Within RPBE//r²SCAN+rVV10, the reaction Zr(CH3)2* + 2 F* → Zr vacancy + ZrF2(CH3)2(g) at a top Zr atom (originally bonded to 6 F; already out on the surface, 6.4 Å from its lattice site) on ZrO2(-111) (monoclinic, fluorinated surface, 18.0 F/nm²) (in a rebuilt form of the surface, 1.33 nm² cell) (remark: not checked against measurements; includes a rearrangement of the surface; the surface has many rebuilt forms, and lower ones may exist; the surface is metastable, as it has a lower form) is found to have an energy change on desorption of the etch product of -0.44 eV. Within ωB97M-V//r²SCAN+rVV10, the reaction Y(OCH3)3* → Y vacancy + Y(OCH3)3(g) at a top Y atom (originally bonded to 3 O and 3 F) on fluorinated bixbyite Y2O3(111), with 3.1 F per nm² (1.94 nm² cell) (remark: not checked against measurements) is found to have an energy change on desorption of the etch product of 9.18 eV. The reaction Al(tfac)* + 2 F* → Al vacancy + AlF2(tfac)(g) (tfac = trifluoroacetylacetonate) at a top Al atom (originally bonded to 5 F) on α-AlF3(01-12), five-coordinated site (1.92 nm² cell) was studied in RPBE//r²SCAN+rVV10 (remark: not checked against measurements), where its energy change on desorption of the etch product equals 2.37 eV.